First-principles data

## hydroxylated monoclinic ZrO2(-111), with 4.5 bridging OH per nm², after adsorbing 3.0 HCl per nm², removal of one surface atom as H2O(g), 1.33 nm² cell
RPBE//r2SCAN+rVV10 results
remark: not checked against measurements; a rebuilt layer, which a real surface needn't reach; an upper bound
removal energy at the easiest site found, with any ligands taken from the surface: 0.77 eV

## rearranged OH-terminated amorphous Al2O3 after adsorption of 0.9 HCl/nm², removal of one surface atom as H2O(g), cell area 1.11 nm²
RPBE//r2SCAN+rVV10 results
remark: not checked against measurements; a rebuilt layer, which a real surface needn't reach; an upper bound; one patch of a glass that a learned potential made
removal energy at the easiest site found, with any ligands taken from the surface: 0.57 eV